Computed values

Compound, Case, Method, Remark, Result
aqueous Y-O scission with F⁻ as the etching species (Y(OH)2(H2O)-OY(OH)2(H2O) cluster for Y2O3), "3 extra explicit H2O, [etchant] = 1 M, incoming ligand coordinates to the metal first", r²SCAN-D4/SMD//B3LYP-D4, "this method missed its lab check; the change with temperature is unreliable; rough, as its top isn't a saddle; the metal has fewer neighbors than in many solids, so may react far more easily than its film; the metal may hold too few waters; ωB97M-V's barriers on metals are below measured ones; forms with a further bridge, which can be much lower, were left out", per-bond log10 TST rate (rate in s⁻¹) for 1 M etchant at T = 80 °C 8.7
aqueous-phase reaction of HF2⁻ with Si(OH)3-SiF3 (Si cluster model) that breaks the Si-Si bond, "plus 3 explicit H2O, etchant conc. 1 M, proceeding associatively", PBE0-D3(BJ)/SMD//B3LYP-D4, this method missed its lab check; the change with temperature is unreliable, per-bond log10 TST rate (rate in s⁻¹) for 1 M etchant at T = 80 °C 6.6
"aqueous cleavage of the Si-O bond of SiF-O at a corner of the prism Si6O9, on the edge between its two triangles, whose other corners bear H (a cluster model of SiO2) by water", "in neat water with 3 additional explicit waters, associative route", r²SCAN-D4/SMD//B3LYP-D4, this method missed its lab check; the change with temperature is unreliable, common logarithm of the transition-state theory (TST) rate per bond per second in pure water at 80 °C 3.1; common logarithm of the transition-state theory (TST) rate per bond per second in pure water at 160 °C 3.4
the aqueous cleavage of the Si-O bond of Si(OSiH3)(OH)2-OSiH3 (a cluster model of SiO2) by acid hydrolysis with H3O⁺, "no further explicit waters, etchant at 1 mol/L, associative path", PBE0-D3(BJ)/SMD//B3LYP-D4, this method missed its lab check; the change with temperature is unreliable; with so few waters the barrier may be far off, per-bond log10 TST rate (rate in s⁻¹) for 1 M etchant at T = 80 °C 0.3; per-bond log10 TST rate (rate in s⁻¹) for 1 M etchant at T = 160 °C 1.7
"aqueous cleavage of the Si-H bond of SiH-H on an edge of a ten-atom cage cut from silicon and capped with H, as on a (100) face (a cluster model of silicon) by acid hydrolysis with H3O⁺", "3 more waters included explicitly, 1 mol dm⁻³ etchant, proceeds directly with no adduct", LC-ωPBE-D3(BJ)/SMD//B3LYP-D4, "this method missed its lab check; the change with temperature is unreliable; probably too high, as the hydronium must stay beside the bond", per-bond log10 TST rate (rate in s⁻¹) for 1 M etchant at T = 80 °C -8.2; per-bond log10 TST rate (rate in s⁻¹) for 1 M etchant at T = 160 °C -6.1
H2SO4-induced splitting of Ga(OH)2(H2O)-OGa(OH)2(H2O) (Ga2O3 model cluster) at its Ga–O bond under aqueous conditions, "reactants plus 3 explicit H2O, preformed etchant complex conc. 1 M, incoming group attaches to the metal first", LC-ωPBE-D3(BJ)/SMD//B3LYP-D4, "this method missed its lab check; the change with temperature is unreliable; the metal has fewer neighbors than in many solids, so may react far more easily than its film; the metal may hold too few waters; ωB97M-V's barriers on metals are below measured ones; forms with a further bridge, which can be much lower, were left out", log10(k_Eyring/s⁻¹) per bond at 80 °C with 1 mol/L pre-associated etchant 5.0; log10(k_Eyring/s⁻¹) per bond at 160 °C with 1 mol/L pre-associated etchant 6.4
"GeH(GeH3)(OH)-GeH3 + F⁻ + NH4⁺ in water, Ge-Ge bond cleavage (cluster model of germanium)", "direct mechanism with no adduct intermediate, 3 additional explicit waters, preformed etchant complex at 1 mol/L", LC-ωPBE-D3(BJ)/SMD//B3LYP-D4, this method missed its lab check; the change with temperature is unreliable; ωB97M-V's barriers for Ge and SiGe are far above those from measured etch rates, log10(k_Eyring/s⁻¹) per bond at 80 °C with 1 mol/L pre-associated etchant -8.7
HF attack on a Ge(OH)3-OSiH3 cluster representing oxidized SiGe with Ge–O bond rupture in aqueous medium, "no further explicit waters, etchant at 1 mol/L, associative path", PBE0-D3(BJ)/SMD//B3LYP-D4, this method missed its lab check; the change with temperature is unreliable, per-bond log10 TST rate (rate in s⁻¹) for 1 M etchant at T = 80 °C 1.6
the aqueous oxidation of the Ge-Ge bond of GeH2(OH)-GeH3 (a cluster model of germanium) by H2O2 with NH3, "3 further explicit waters, etchant at 1 mol/L, its parts already together, one-step oxidation", PBE0-D3(BJ)/SMD//B3LYP-D4, this method missed its lab check; the change with temperature is unreliable; ωB97M-V's barriers for Ge and SiGe are far above those from measured etch rates, log10(k_Eyring/s⁻¹) per bond at 80 °C with 1 mol/L pre-associated etchant -3.4
HF-induced splitting of GeH2F-SiH3 (SiGe model cluster) at its Ge–Si bond under aqueous conditions, "3 more waters included explicitly, 1 mol dm⁻³ etchant, proceeds directly with no adduct", LC-ωPBE-D3(BJ)/SMD//B3LYP-D4, this method missed its lab check; the change with temperature is unreliable; ωB97M-V's barriers for Ge and SiGe are far above those from measured etch rates, per-bond log10 TST rate (rate in s⁻¹) for 1 M etchant at T = 80 °C -13.4
HF2⁻-mediated Si–O bond scission in the SiGe model cluster Si(GeH3)3-OH in water, "plus 3 explicit H2O, etchant conc. 1 M, proceeding associatively", ωB97M-V/C-PCM//B3LYP-D4, this method missed its lab check; the change with temperature is unreliable, per-bond log10 TST rate (rate in s⁻¹) for 1 M etchant at T = 80 °C 3.3
the aqueous cleavage of the Ti-O bond of Ti(OH)3-OTi(OH)3 (a cluster model of TiO2) by HF2⁻, "4 further explicit waters, etchant at 1 mol/L, a path on which the metal first binds the new group", LC-ωPBE-D3(BJ)/SMD//B3LYP-D4, "this method missed its lab check; the change with temperature is unreliable; the metal has fewer neighbors than in many solids, so may react far more easily than its film; the metal may hold too few waters; ωB97M-V's barriers on metals are below measured ones; forms with a further bridge, which can be much lower, were left out", per-bond log10 TST rate (rate in s⁻¹) for 1 M etchant at T = 80 °C 7.4
aqueous cleavage of the Si-O bond of Si(OH)F2-OH by F⁻ with NH4⁺, associative route in 1 M pre-associated etchant with 3 extra explicit solvent waters, LC-ωPBE-D3(BJ)/SMD//B3LYP-D4, this method missed its lab check; the change with temperature is unreliable, log10(k_Eyring/s⁻¹) per bond at 80 °C with 1 mol/L pre-associated etchant 4.6
the aqueous cleavage of the Si-H bond of SiH2(NH2)-H (a cluster model of hydrogen-rich nitride or polysilazane) by F⁻, "3 further explicit waters, etchant at 1 mol/L, associative path", LC-ωPBE-D3(BJ)/SMD//B3LYP-D4, this method missed its lab check; the change with temperature is unreliable, per-bond log10 TST rate (rate in s⁻¹) for 1 M etchant at T = 80 °C 0.8
"Si-O bond rupture in the Si(C6H5)(OH)2-OSiH3 model cluster by HF2⁻(aq), representing a low-k film or a silane monolayer", "plus 3 explicit H2O, etchant conc. 1 M, proceeding associatively", LC-ωPBE-D3(BJ)/SMD//B3LYP-D4, this method missed its lab check; the change with temperature is unreliable, per-bond log10 TST rate (rate in s⁻¹) for 1 M etchant at T = 80 °C 3.9
Si-O hydrolysis step in acidic wet etching of low-k OSG (modeled by the Si(CH3)2(OH)-OH cluster) with aqueous H3O⁺, "plus 3 explicit H2O, etchant conc. 1 M, proceeding associatively", PBE0-D3(BJ)/SMD//B3LYP-D4, "this method missed its lab check; the change with temperature is unreliable; probably too high, as the hydronium must stay beside the bond", per-bond log10 TST rate (rate in s⁻¹) for 1 M etchant at T = 80 °C -0.3; per-bond log10 TST rate (rate in s⁻¹) for 1 M etchant at T = 160 °C 0.3
aqueous cleavage of the Ge-Ge bond of Ge(OGeH3)(GeH3)2-GeH3 (a cluster model of germanium under its native oxide) by HF, "3 more waters included explicitly, 1 mol dm⁻³ etchant, proceeds directly with no adduct", PBE0-D3(BJ)/SMD//B3LYP-D4, this method missed its lab check; the change with temperature is unreliable; ωB97M-V's barriers for Ge and SiGe are far above those from measured etch rates, per-bond log10 TST rate (rate in s⁻¹) for 1 M etchant at T = 80 °C -9.8
H3PO4-mediated Si–N bond cleavage in the Si(OH)3-NH2 cluster model of SiN_x in water, "plus 6 explicit H2O, etchant conc. 1 M, proceeding associatively", ωB97M-V/C-PCM//B3LYP-D4, this method missed its lab check; the change with temperature is unreliable; ωB97M-V's Si-N barriers are far below those from measured etch rates, per-bond log10 TST rate (rate in s⁻¹) for 1 M etchant at T = 80 °C 9.4; per-bond log10 TST rate (rate in s⁻¹) for 1 M etchant at T = 160 °C 8.0
"the aqueous cleavage of the Zn-O bond of Zn(OH)(H2O)2-OZn(OH)(H2O)2 (a cluster model of an oxide of In, Ga, Zn or Sn, such as IGZO or ITO) by acetic acid", "3 further explicit waters, etchant at 1 mol/L, a path on which the metal first binds the new group", PBE0-D3(BJ)/SMD//B3LYP-D4, "this method missed its lab check; the metal has fewer neighbors than in many solids, so may react far more easily than its film; the metal may hold too few waters; ωB97M-V's barriers on metals are below measured ones; forms with a further bridge, which can be much lower, were left out", per-bond log10 TST rate (rate in s⁻¹) for 1 M etchant at T = 25 °C 9.0
HF2⁻-mediated Ti–O bond scission in the TiO2 model cluster Ti(OH)F2-OTi(OH)3 in water, "3 extra explicit H2O, [etchant] = 1 M, incoming ligand coordinates to the metal first", LC-ωPBE-D3(BJ)/SMD//B3LYP-D4, "this method missed its lab check; the change with temperature is unreliable; the metal has fewer neighbors than in many solids, so may react far more easily than its film; the metal may hold too few waters; ωB97M-V's barriers on metals are below measured ones; forms with a further bridge, which can be much lower, were left out", per-bond log10 TST rate (rate in s⁻¹) for 1 M etchant at T = 80 °C 3.8
"edge-site SiHF-Si bond of a Si10 cluster model of H-terminated Si(100), oxidized in water by H2O2 + F⁻", "1 mol dm⁻³ preassociated etchant, 3 further water molecules treated explicitly, oxidation in more than one elementary step", r²SCAN-D4/SMD//B3LYP-D4, "this method missed its lab check; the change with temperature is unreliable; B3LYP-D4 and ωB97M-V disagree, so the saddle may be misplaced", log10(k_Eyring/s⁻¹) per bond at 80 °C with 1 mol/L pre-associated etchant 6.1
aqueous germanium–germanium bond oxidation in the GeH2(GeH3)–GeH3 cluster model of Ge with HO2⁻ as the oxidant, "2 extra explicit waters, c(etchant) = 1 mol/L, oxidation in one step", r²SCAN-D4/SMD//B3LYP-D4, this method missed its lab check; the change with temperature is unreliable; ωB97M-V's barriers for Ge and SiGe are far above those from measured etch rates, per-bond log10 TST rate (rate in s⁻¹) for 1 M etchant at T = 80 °C -0.1
the aqueous cleavage of the Si-O bond of Si(OH)2F-OSi(OH)3 (a cluster model of SiO2) by water (helped by HF), "3 further explicit waters, etchant at 1 mol/L, associative path", LC-ωPBE-D3(BJ)/SMD//B3LYP-D4, this method missed its lab check; the change with temperature is unreliable, per-bond log10 TST rate (rate in s⁻¹) for 1 M etchant at T = 80 °C 1.8
aqueous Si-Ge scission with F⁻ as the etching species (Si(GeH3)(OH)2-GeH3 cluster for SiGe), "plus 4 explicit H2O, etchant conc. 1 M, proceeding associatively", LC-ωPBE-D3(BJ)/SMD//B3LYP-D4, this method missed its lab check; the change with temperature is unreliable; ωB97M-V's barriers for Ge and SiGe are far above those from measured etch rates, per-bond log10 TST rate (rate in s⁻¹) for 1 M etchant at T = 80 °C 4.1